{"formula": "α-quartz silica", "case": "Ag(Si) defect, charge 0, spin 1/2, about C2 symmetry, nucleus: O with 1 Si at 1.65 Å and 1 Ag at 2.05 Å, with the most spin, mean of 2 alike", "xc": "DD-PBE0 on HSE06 geometries", "remark": "HSE06, which gave the structure, may spread the hole too far", "isotropic ¹⁷O hyperfine coupling a [MHz]": -5.58, "axial ¹⁷O hyperfine coupling b (A∥ = a + 2b) [MHz]": -93.1, "quadrupole coupling eQVzz/h of ¹⁷O [MHz]": -13.0, "net spin on the atom (in its Voronoi cell) [electrons]": 0.572}
{"formula": "non-crystalline InGaZnO4", "case": "Zn atom (bonded to 3 O; 2.81 Å from the defect) at an O vacancy holding two H (charge +2; as one H on metal and a hydroxyl; the missing O was bonded to 2 Ga and 1 Zn; nearest metals Ga at 2.0 Å, Zn at 2.1 Å, Ga at 2.5 Å, Ga at 3.1 Å and In at 3.4 Å)", "xc": "HSE06 on r²SCAN geometries", "remark": "such values missed their lab check; a learned potential made the glass", "quadrupole coupling C_Q of ⁶⁷Zn [MHz]": 52.5}